Simulation summary

## Ba2H3I in P-3m1
diffusion Monte Carlo on cohesion (with LDA's fixed nodes, against r²SCAN+rVV10) results
DMC correction to the cohesive energy: -0.07 eV/atom

## Be2PN3 in Cmc21
diffusion Monte Carlo on cohesion (with LDA's fixed nodes, against r²SCAN) results
DMC correction to the cohesive energy: -0.13 eV/atom

## AlSI in Pca21
diffusion Monte Carlo on cohesion (with LDA's fixed nodes, against r²SCAN) results
DMC correction to the cohesive energy: 0.04 eV/atom

## Ba5Y2Al2ZrO13 in P63/mmc
diffusion Monte Carlo on cohesion (with LDA's fixed nodes, against r²SCAN) results
DMC correction to the cohesive energy: 0.01 eV/atom

## SiP4Se8 in F-43m
diffusion Monte Carlo on cohesion (with LDA's fixed nodes, against r²SCAN+rVV10) results
DMC correction to the cohesive energy: -0.28 eV/atom

## cotunnite-type SrH2
diffusion Monte Carlo on cohesion (with LDA's fixed nodes, against r²SCAN+rVV10) results
DMC correction to the cohesive energy: -0.09 eV/atom

## trigonal Se
diffusion Monte Carlo on cohesion (with LDA's fixed nodes, against r²SCAN+rVV10) results
DMC correction to the cohesive energy: -0.23 eV/atom

## (C4H6O4)(CH4ON2) in C2/c
diffusion Monte Carlo on cohesion (with LDA's fixed nodes, against r²SCAN+rVV10) results
DMC correction to the cohesive energy: -0.02 eV/atom

## NaSbP2S6 in P21
diffusion Monte Carlo on cohesion (with LDA's fixed nodes, against r²SCAN) results
DMC correction to the cohesive energy: -0.01 eV/atom

## KI in Fm-3m
diffusion Monte Carlo on cohesion (with LDA's fixed nodes, against r²SCAN+rVV10) results
DMC correction to the cohesive energy: 0.00 eV/atom

## Ca2Si5N8 in Cc
diffusion Monte Carlo on cohesion (with LDA's fixed nodes, against r²SCAN) results
DMC correction to the cohesive energy: 0.01 eV/atom

## MgP4 in P21/c
diffusion Monte Carlo on cohesion (with LDA's fixed nodes, against r²SCAN) results
DMC correction to the cohesive energy: -0.06 eV/atom

## Li5PS4Cl2 in Amm2
diffusion Monte Carlo on cohesion (with LDA's fixed nodes, against r²SCAN+rVV10) results
DMC correction to the cohesive energy: -0.05 eV/atom

## wurtzite LiBr
diffusion Monte Carlo on cohesion (with LDA's fixed nodes, against r²SCAN) results
DMC correction to the cohesive energy: 0.11 eV/atom

## KNaSO4 in P3m1
diffusion Monte Carlo on cohesion (with LDA's fixed nodes, against r²SCAN) results
DMC correction to the cohesive energy: -0.06 eV/atom

## Ba2Sr(BO3)2 in C2/m
diffusion Monte Carlo on cohesion (with LDA's fixed nodes, against r²SCAN) results
DMC correction to the cohesive energy: -0.10 eV/atom

## AlTeI in P21/c
diffusion Monte Carlo on cohesion (with LDA's fixed nodes, against r²SCAN) results
DMC correction to the cohesive energy: 0.11 eV/atom

## CsCl-type CsI
diffusion Monte Carlo on cohesion (with LDA's fixed nodes, against r²SCAN) results
DMC correction to the cohesive energy: 0.18 eV/atom

## Cs2SiS3 in C2/m
diffusion Monte Carlo on cohesion (with LDA's fixed nodes, against r²SCAN) results
DMC correction to the cohesive energy: 0.05 eV/atom

## As2Te2Se in P21/c
diffusion Monte Carlo on cohesion (with LDA's fixed nodes, against r²SCAN) results
DMC correction to the cohesive energy: 0.03 eV/atom

## gamma-Ca2SiO4 in Pnma
diffusion Monte Carlo on cohesion (with LDA's fixed nodes, against r²SCAN) results
DMC correction to the cohesive energy: -0.06 eV/atom

## CaY2BeO5 in Pnma
diffusion Monte Carlo on cohesion (with LDA's fixed nodes, against r²SCAN) results
DMC correction to the cohesive energy: -0.04 eV/atom

## icosahedral boron arsenide (B6As)
diffusion Monte Carlo on cohesion (with LDA's fixed nodes, against r²SCAN) results
DMC correction to the cohesive energy: -0.12 eV/atom

## Cs3Ca2I2Br5 in I4/mmm
diffusion Monte Carlo on cohesion (with LDA's fixed nodes, against r²SCAN) results
DMC correction to the cohesive energy: 0.05 eV/atom

## alpha-B6O
diffusion Monte Carlo on cohesion (with LDA's fixed nodes, against r²SCAN) results
DMC correction to the cohesive energy: -0.19 eV/atom

## CaBePH in P3m1
diffusion Monte Carlo on cohesion (with LDA's fixed nodes, against r²SCAN) results
DMC correction to the cohesive energy: -0.21 eV/atom

## Ca4TeS3 in Pm-3m
diffusion Monte Carlo on cohesion (with LDA's fixed nodes, against r²SCAN) results
DMC correction to the cohesive energy: -0.16 eV/atom

## β-BaB4O7
diffusion Monte Carlo on cohesion (with LDA's fixed nodes, against r²SCAN) results
DMC correction to the cohesive energy: -0.04 eV/atom

## Be2TeSe in I-42d
diffusion Monte Carlo on cohesion (with LDA's fixed nodes, against r²SCAN) results
DMC correction to the cohesive energy: -0.10 eV/atom

## Li2BaTe2 in Pnma
diffusion Monte Carlo on cohesion (with LDA's fixed nodes, against r²SCAN) results
DMC correction to the cohesive energy: 0.12 eV/atom

## Ba4MgSi2N6 in Fddd
diffusion Monte Carlo on cohesion (with LDA's fixed nodes, against r²SCAN) results
DMC correction to the cohesive energy: -0.09 eV/atom

## AlSiCN in Pmn21
diffusion Monte Carlo on cohesion (with LDA's fixed nodes, against r²SCAN) results
DMC correction to the cohesive energy: 0.04 eV/atom